Q: What does PBEsol on HSE06 geometries give for a complex of a substitutional manganese impurity at the gallium site and fluorine in an interstitial position in wurtzite gallium(III) nitride (charge 0, spin 3/2, about Cs symmetry, nucleus: N with 3 Ga at 1.93 to 2.05 Å and 1 Mn at 1.97 Å, 1.97 Å from the atom with the most spin, mean of 2 alike)?
A: The ¹⁴N Fermi contact hyperfine constant is -0.10 MHz, the ¹⁴N anisotropic hyperfine constant b (A∥ = a + 2b) is -1.46 MHz, the ¹⁴N nuclear quadrupole coupling constant is 1.43 MHz and the net spin within the atom's Voronoi cell is -0.023 electrons.

Task: estimate the HSE result for a complex of a substitutional calcium impurity at the aluminum site and a substitutional sulfur impurity at the nitrogen site in wurtzite aluminum nitride (charge +1, spin 1/2, about Cs symmetry, nucleus: N with 4 Al at 1.86 to 1.91 Å, 2.78 Å from the atom with the most spin, mean of 2 alike).
Answer: ¹⁴N Fermi contact hyperfine constant 3.95 MHz, ¹⁴N anisotropic hyperfine constant b (A∥ = a + 2b) 3.44 MHz, ¹⁴N nuclear quadrupole coupling constant 0.07 MHz, net spin within the atom's Voronoi cell 0.059 electrons, s-projected spin magnetization within the atom's PAW sphere 0.003 electrons and l = 1 component of the spin population in the atom's PAW sphere 0.045 electrons

Task: estimate the DD-PBE0 on HSE06 geometries result for a complex of a substitutional aluminum impurity at the boron site and antisite nitrogen on the boron sublattice in hexagonal boron nitride (at the measured lattice, charge +1, spin 1/2, about C1 symmetry, nucleus: N with 3 N at 1.34 to 1.40 Å, part of the defect and with the most spin).
Answer: ¹⁴N Fermi contact hyperfine constant 44.3 MHz, ¹⁴N anisotropic hyperfine constant b (A∥ = a + 2b) 31.9 MHz, ¹⁴N nuclear quadrupole coupling constant -5.57 MHz and net spin within the atom's Voronoi cell 0.464 electrons